Q: What does ωB97M-V//r²SCAN+rVV10 give for SiHMe3 adsorbed on Si(100)-(2×1), with one H on each dimer atom (molecular adsorption, coverage 0.85 nm⁻²) (remark: not checked against measurements)?
A: The energy of adsorption, negative when adsorption is favorable is -0.40 eV.

Q: What does rev-vdW-DF2//r²SCAN+rVV10 give for atomic F adsorbed on bare monoclinic ZrO2(001) (θ = 0.93 nm⁻²) (remark: not checked against measurements; the surface is metastable, as it has a lower form; a bond of the surface opens)?
A: The energy of adsorption, negative when adsorption is favorable is -3.63 eV and the adsorption energy relative to ½ F2 is -2.45 eV.

Q: What does RPA@PBEsol//r²SCAN+rVV10 give for AlMe3 adsorbed on amorphous HfO2 with 6.7 F per nm² (coverage 0.84 per nm², intact) (remark: not checked against measurements; one small patch, and a learned potential made the glass; counts from the monomer, though the vapour can be largely dimers; the surface is metastable, as it has a lower form)?
A: The energy of adsorption, negative when adsorption is favorable is -1.40 eV.

Task: estimate the vdW-DF2 result for ZrCp2Me2 adsorbed on bare Cu(111) (coverage 1.14 per nm², intact) (remark: the same calculation in r2SCAN+rVV10 missed its lab check).
Answer: energy of adsorption, negative when adsorption is favorable -0.61 eV

Q: What does vdW-DF2 give for SiCl4 on Ru(0001) precovered with 0.25 ML O in hcp sites, (2×2) cell (molecular adsorption, coverage 0.99 nm⁻²) (remark: not checked against measurements; at best metastable, as a reacted form is lower in r2SCAN+rVV10)?
A: The energy of adsorption, negative when adsorption is favorable is -0.48 eV.

Q: What does RPBE//rev-vdW-DF2 give for SiF3N(CH3)2/NiSi2(111) (Si-terminated) (remark: the same calculation in rev-vdW-DF2 missed its lab check)?
A: The Ead (negative = bound) is 0.26 eV and the E_f vs. CH4(g), NH3(g), SiH4(g), HF(g) and H2(g) is -1.38 eV.

Task: estimate the r²SCAN+rVV10 result for adsorbed MoO2Cl2 on a hydroxylated rutile SnO2(110) slab with 4.7 terminal OH and 4.7 bridging OH per square nanometre (molecular adsorption, coverage 0.78 nm⁻²) (remark: not checked against measurements; depends on the slab's thickness).
Answer: energy of adsorption, negative when adsorption is favorable -1.00 eV

Task: estimate the r²SCAN+rVV10 result for Si(OEt)4 adsorbed on a free sheet of graphene (coverage 0.77 per nm², intact) (remark: not checked against measurements).
Answer: energy of adsorption, negative when adsorption is favorable -0.75 eV

Task: estimate the ωB97M-V//r²SCAN+rVV10 result for atomic O adsorbed on GaAs(100)-(2×2), ending in As dimers with one H each (θ = 0.78 nm⁻²) (remark: not checked against measurements; at best metastable, as a reacted form is lower in r2SCAN+rVV10; a bond of the surface opens).
Answer: energy of adsorption, negative when adsorption is favorable -4.77 eV and adsorption energy relative to ½ O2 -2.10 eV

Task: estimate the RPBE-D3//r²SCAN+rVV10 result for atomic F adsorbed on hydroxylated α-Al2O3(0001), with 5.1 terminal OH and 5.1 bridging OH per nm² (coverage 0.73 per nm²) (remark: not checked against measurements; the gap nearly closes, so it's sensitive to the cell and method; a bond of the surface opens).
Answer: energy of adsorption, negative when adsorption is favorable -2.76 eV and adsorption energy relative to ½ F2 -1.78 eV

Q: What does rev-vdW-DF2 give for aminobenzene on an otherwise adsorbate-free W(110) facet (molecular adsorption, coverage 0.88 nm⁻²) (remark: the same calculation in r2SCAN+rVV10 missed its lab check)?
A: The energy of adsorption, negative when adsorption is favorable is -3.24 eV.

Task: estimate the rev-vdW-DF2 result for SiBr2I2 adsorbed on Si-terminated tetragonal MoSi2(112) (remark: this method missed its lab check; an adsorbate has partly split).
Answer: Ead (negative = bound) -1.85 eV and formation energy referenced to gas-phase HBr, SiH4, HI and H2 -4.67 eV

Q: What does ωB97M-V//r²SCAN+rVV10 give for Ti(C5Me5)(OMe)3 adsorbed on α-cristobalite SiO2(101) with 4.9 single silanols per nm² (molecular adsorption, coverage 0.61 nm⁻²) (remark: the same calculation in r2SCAN+rVV10 missed its lab check)?
A: The energy of adsorption, negative when adsorption is favorable is -1.29 eV.

Task: estimate the r²SCAN+rVV10//rev-vdW-DF2 result for SiH2F2 on the Si-terminated C49-TiSi2(021) surface (a < c < b) (remark: the same calculation in rev-vdW-DF2 missed its lab check; some starts fell apart, so it may be short-lived).
Answer: Ead (negative = bound) -0.26 eV and formation energy (gas-phase references: HF, SiH4, H2) -2.86 eV

Q: What does rev-vdW-DF2 give for NH3 adsorbed on Mo(110) precovered with 1.7 (Cp) per nm² (1.75 nm² cell) (remark: this method missed its lab check on clean surfaces)?
A: The Ead (negative = bound) is -0.92 eV.

Q: What does r²SCAN+rVV10//rev-vdW-DF2 give for Ir(MeCp)(chd) adsorbed on Ir(111) precovered with 1.2 (MeCp) per nm² (1.61 nm² cell, chd: 1,3-cyclohexadiene) (remark: the same calculation in rev-vdW-DF2 missed its lab check on clean surfaces)?
A: The Ead (negative = bound) is -1.09 eV.

Q: What does rev-vdW-DF2 give for MoO2Cl2 adsorbed on Si-terminated Mo5Si3(110) (remark: this method missed its lab check)?
A: The Ead (negative = bound) is -2.66 eV and the reaction energy to form it from solid molybdenum and gaseous HCl, H2O and H2 is -3.16 eV.

Q: What does optB88-vdW//rev-vdW-DF2 give for CH3CHNCH3 on the mixed aluminum/iridium-terminated IrAl (110) surface (remark: the same calculation in rev-vdW-DF2 missed its lab check)?
A: The Ead (negative = bound) is -1.45 eV and the formation energy (gas-phase references: CH4, NH3, H2) is 1.96 eV.

Q: What does ωB97M-V//r²SCAN+rVV10 give for WF6 adsorbed on Ge(100)-(2×1), with one OH and one H on each dimer, and every OH on the same side of the row (coverage 0.78 per nm², intact) (remark: not checked against measurements)?
A: The energy of adsorption, negative when adsorption is favorable is -0.89 eV.

Task: estimate the r²SCAN+rVV10 result for clean TaC(100) with adsorbed HF (molecular adsorption, coverage 0.78 nm⁻²) (remark: this method missed its lab check; at best metastable, as a reacted form is lower in r2SCAN+rVV10).
Answer: energy of adsorption, negative when adsorption is favorable -0.54 eV

Task: estimate the r²SCAN+rVV10//rev-vdW-DF2 result for SiH3Cl adsorbed on Ni-terminated δ-Ni2Si(100) (axes b < a < c) (remark: the same calculation in rev-vdW-DF2 missed its lab check).
Answer: Ead (negative = bound) -2.12 eV and formation energy (gas-phase references: SiH4, HCl, H2) -2.91 eV

Task: estimate the HSE06-D3//r²SCAN+rVV10 result for SiHMe3 adsorbed on bare AlN(10-10) (molecular adsorption, coverage 1.08 nm⁻²) (remark: not checked against measurements; at best metastable, as a reacted form is lower in r2SCAN+rVV10).
Answer: energy of adsorption, negative when adsorption is favorable -1.25 eV

Task: estimate the rev-vdW-DF2//r²SCAN+rVV10 result for BMe3 adsorbed on Si0.5Ge0.5(100)-(2×1), with one H on each dimer atom (coverage 0.82 per nm², intact) (remark: not checked against measurements; one random arrangement of the alloy).
Answer: energy of adsorption, negative when adsorption is favorable -0.28 eV

Q: What does r²SCAN+rVV10//rev-vdW-DF2 give for Co(CO)3(NO) on the mixed aluminum/cobalt-terminated CoAl (110) surface (remark: the same calculation in rev-vdW-DF2 missed its lab check; some starts fell apart, so it may be short-lived; the slab's lower magnetic state isn't used)?
A: The Ead (negative = bound) is -3.20 eV and the reaction energy of formation from solid cobalt and the gases CH4, H2O, NH3 and H2 is 6.86 eV.

Q: What does rev-vdW-DF2 give for W(C6H6)2* on Si-terminated t-WSi2(112) (remark: this method missed its lab check)?
A: The Ead (negative = bound) is -1.29 eV and the reaction energy of formation from solid tungsten, gaseous CH4 and gaseous H2 is 13.96 eV.

Task: estimate the r²SCAN+rVV10 result for acetylacetone (enol) adsorbed on fluorinated wurtzite ZnO(10-10), with 11.9 F per nm² (molecular adsorption, coverage 0.75 nm⁻²) (remark: not checked against measurements; the surface is metastable, as it has a lower form; at best metastable, as a reacted form is lower in r2SCAN+rVV10; a bond of the surface opens).
Answer: energy of adsorption, negative when adsorption is favorable -1.31 eV

Q: What does optB88-vdW//rev-vdW-DF2 give for adsorbed CH3NH2 on the silicon-terminated (210) surface of HfSi (indexed with b < c < a) (remark: the same calculation in rev-vdW-DF2 missed its lab check)?
A: The Ead (negative = bound) is -1.52 eV and the formation energy (gas-phase references: CH4, NH3, H2) is -0.49 eV.

Task: estimate the RPA@PBEsol//r²SCAN+rVV10 result for adsorption system of HfCl4 on hydroxylated In2O3(111) (bixbyite), 3.4 bridging OH nm^-2 (molecular adsorption, coverage 0.56 nm⁻²) (remark: not checked against measurements; at best metastable, as a reacted form is lower in r2SCAN+rVV10; a bond of the surface opens).
Answer: energy of adsorption, negative when adsorption is favorable -2.81 eV

Q: What does rev-vdW-DF2 give for ZrCp(NMe2)3 adsorbed on bare Ti(0001) (molecular adsorption, coverage 0.84 nm⁻²) (remark: the same calculation in r2SCAN+rVV10 missed its lab check; the program warned about an electronic state; at best metastable, as a reacted form is lower in r2SCAN+rVV10)?
A: The energy of adsorption, negative when adsorption is favorable is -3.40 eV.

Q: What does RPBE//rev-vdW-DF2 give for CH3F/Al3Ti(110) (Al-terminated) (remark: the same calculation in rev-vdW-DF2 missed its lab check)?
A: The Ead (negative = bound) is 0.07 eV and the formation energy (gas-phase references: CH4, HF, H2) is 1.28 eV.

Q: What does rev-vdW-DF2 give for clean NiAl(110) with adsorbed OH (molecular adsorption, coverage 1.08 nm⁻²) (remark: the same calculation in r2SCAN+rVV10 missed its lab check)?
A: The energy of adsorption, negative when adsorption is favorable is -3.82 eV.

Q: What does r²SCAN+rVV10//rev-vdW-DF2 give for SiI3CH2CHCH2 on Si-terminated RhSi(011) (MnP prototype, axes b < a < c) (remark: the same calculation in rev-vdW-DF2 missed its lab check)?
A: The Ead (negative = bound) is -1.65 eV and the formation energy referenced to gas-phase CH4, SiH4, HI and H2 is -0.57 eV.